formula; symmetry; system; method; remark; result; lab value
AgGa3As2Se2; P-4m2; -; DFT (PBEsol); -; lowest optical phonon at the zone centre (negative if imaginary) 34.40 cm⁻¹; -
Rb2KTlI4; P2/m; -; DFT (PBEsol); -; "lowest optical phonon at the zone centre (negative if imaginary) 21.19 cm⁻¹; mean electronic relative permittivity 3.461; long-wavelength refractive index (mean over directions) 1.860"; -
Zn₅Hg₃S₈; P3m1; in the Cd₅Hg₃S₈ lattice; PET-OMat-S (machine-learned potential); -; lowest optical phonon at the zone centre (negative if imaginary) 20.10 cm⁻¹; -
TiNbAl₆; Cmmm; -; MACE-MPA-0 (machine-learned potential); -; lowest optical phonon at the zone centre (negative if imaginary) 149.5 cm⁻¹; -
In₃AlAs₄; P3m1; under biaxial strain of +0.75% in the (0001) plane; DFT (PBEsol); -; lowest optical phonon at the zone centre (negative if imaginary) 35.63 cm⁻¹; -
Sc₂AlN; P6₃/mmc; -; HSE12s; -; lowest optical phonon at the zone centre (negative if imaginary) 91.10 cm⁻¹; -
Cd5SSe3Te; R3m; at 4 GPa; HSE06 hybrid DFT; -; lowest optical phonon at the zone centre (negative if imaginary) 18.90 cm⁻¹; -
LaTe2; C2/m; -0.75% uniaxial strain along [100]; r2SCAN meta-GGA; -; lowest optical phonon at the zone centre (negative if imaginary) 42.49 cm⁻¹; -
Mg₂YSnN; P4/mmm; -; DFT (PBEsol); -; lowest optical phonon at the zone centre (negative if imaginary) 106.7 cm⁻¹; -
Sc₂SbBi; P6₃/mmc; -; DFT-LDA; -; lowest optical phonon at the zone centre (negative if imaginary) 60.37 cm⁻¹; -
SrAg₂SnGe; Imm2; -; PET-OMat-S (machine-learned potential); -; lowest optical phonon at the zone centre (negative if imaginary) 54.32 cm⁻¹; -
RaAu2Br6; Immm; on the lattice of RaAu2Cl6; PET-MAD-S 1.6 (machine-learned potential); -; lowest optical phonon at the zone centre (negative if imaginary) -29.35 cm⁻¹; -
TaNb5; Cmmm; on the lattice of TaMo5; HISS; -; lowest optical phonon at the zone centre (negative if imaginary) 143.8 cm⁻¹; -
KAgO₂; C2/c; under biaxial strain of +1% in the (001) plane; DFT (PBEsol); -; "lowest optical phonon at the zone centre (negative if imaginary) 92.66 cm⁻¹; mean electronic relative permittivity 3.795; long-wavelength refractive index (mean over directions) 1.948"; -
Si₂GeSn; Cm; -1% [010] uniaxial strain; r2SCAN meta-GGA; -; lowest optical phonon at the zone centre (negative if imaginary) 29.77 cm⁻¹; -
Ga4Sb3P; P-43m; -4.5% uniaxial strain along [111], other dimensions held; r2SCAN meta-GGA; -; lowest optical phonon at the zone centre (negative if imaginary) 58.97 cm⁻¹; -
Mo₂Al₃; Fdd2; -; DFT (PBEsol); -; "lowest optical phonon at the zone centre (negative if imaginary) 56.59 cm⁻¹; electron-phonon coupling constant λ 0.686; electrons' mean free path at 300 K 1.871 nm"; -
InYSn₂; P4/mmm; -; HSE06 hybrid DFT; -; lowest optical phonon at the zone centre (negative if imaginary) 61.59 cm⁻¹; -
SrMgCu; P4/nmm; -; DFT (PBEsol); -; "lowest optical phonon at the zone centre (negative if imaginary) 83.63 cm⁻¹; resistivity from phonons at 300 K (in the basal plane) 12.45 μΩ cm; resistivity from phonons at 300 K (along c) 30.12 μΩ cm; electron-phonon coupling constant λ 0.346; electrons' mean free path at 300 K 10.29 nm"; -
MoN₂; P6̄m2; (0001) plane strained biaxially by -3%, remaining dimensions unchanged; DFT (PBEsol); -; lowest optical phonon at the zone centre (negative if imaginary) 615.1 cm⁻¹; -
MnNi₃Ga₂; P3̄m1; under biaxial strain of +0.75% in the (0001) plane; r2SCAN meta-GGA; -; lowest optical phonon at the zone centre (negative if imaginary) 85.31 cm⁻¹; -
ScAu₄Al; F4̄3m; -; DFT (PBEsol); -; lowest optical phonon at the zone centre (negative if imaginary) -66.48 cm⁻¹; -
Hf₃S₅Te; P3m1; -; rVV10; -; lowest optical phonon at the zone centre (negative if imaginary) 18.17 cm⁻¹; -
Ga₂SeS; P3m1; -; rVV10; -; lowest optical phonon at the zone centre (negative if imaginary) 20.95 cm⁻¹; -
CdMg₃S₃Se; Pmm2; -; r2SCAN+D3(BJ); -; "lowest optical phonon at the zone centre (negative if imaginary) 57.02 cm⁻¹; mean electronic relative permittivity 4.260; long-wavelength refractive index (mean over directions) 2.064"; -
moganite (SiO2); C2/c; -1.5% biaxial strain in the (100) plane; DFT (PBEsol); -; "lowest optical phonon at the zone centre (negative if imaginary) 61.68 cm⁻¹; mean electronic relative permittivity 2.510; long-wavelength refractive index (mean over directions) 1.584"; "unstrained SiO2 (phase not stated): electronic permittivity 2.3 (square of refractive index); unstrained SiO2 (quartz, P3121): refractive index 1.55 (rounded)"
SnTiF₆; Fm3̄m; -; PET-MAD-S 1.6 (machine-learned potential); -; lowest optical phonon at the zone centre (negative if imaginary) -35.05 cm⁻¹; -
TiNbSi₂As₂; P4mm; -; PET-OMat-S (machine-learned potential); -; lowest optical phonon at the zone centre (negative if imaginary) 107.5 cm⁻¹; -
Sr₂MnSeO₆; I4/m; -; r2SCAN meta-GGA; not the ground state; lowest optical phonon at the zone centre (negative if imaginary) -358.0 cm⁻¹; -
In₂GaB₆; R3̄m; -; PET-OMat-S (machine-learned potential); -; lowest optical phonon at the zone centre (negative if imaginary) -97.30 cm⁻¹; -
Cu₂Bi₂O₂SSe; P4mm; -1.2% [001] uniaxial strain; r2SCAN+D3(BJ); -; lowest optical phonon at the zone centre (negative if imaginary) 49.04 cm⁻¹; -
PbGe₃Si; Imm2; -; DFT (PBEsol); -; lowest optical phonon at the zone centre (negative if imaginary) 29.11 cm⁻¹; -